Within RPBE//r2SCAN+rVV10, the reaction O-AlMe(OiPr)* + N2H4 → O-Al(OiPr)(NHNH2)* + CH4 (co-reactant's ligand exchange; following O-H* + AlMe2(OiPr) → O-AlMe(OiPr)* + CH4; the grafted Al is bonded to one O and one OH of the surface) on hydroxylated α-cristobalite SiO$_2$(101) (single silanols, 4.9 OH/nm²) (1.63 nm² cell) (remark: not checked against measurements; includes a rearrangement of the surface) is found to have an initial-state adsorption energy ΔE$_{ads}$ (negative if energetically favourable) of -0.46 eV. Within HSE06-D3(BJ)//r2SCAN+rVV10, the etch step (*Si)2(*SiCl)SiCl + HCl(g) → (*Si)2SiCl2 + *SiHCl (HCl breaking the Si-Si dimer bond; doped with As; As in place of a subsurface Si, two bonds from the site) on Cl-terminated Si(100)-(2×1) (one Cl per dimer atom) (1.18 nm² cell) (remark: not checked against measurements; a state is metallic, and so sensitive to the k-mesh; its electronic state is in doubt) is found to have a binding energy of the reactant to the surface (negative if bound) of -0.17 eV. Within HSE06-D3(BJ)//r2SCAN+rVV10, the reaction AsH3(g) + H* → AsH2* + H2(g) (exchange with a surface group; the two bonds swap partners) at a surface Ge atom on H-covered Ge(001)-2×1 (2.56 nm² cell) (remark: not checked against measurements) is found to have a binding energy before reaction (negative if bound) of -0.33 eV, a reaction energy with both reactants and products at infinite separation of -0.62 eV, a reaction energy excluding product desorption (separated reactants to adsorbed products) of -0.67 eV and an energy of desorption of the gaseous product of 0.05 eV.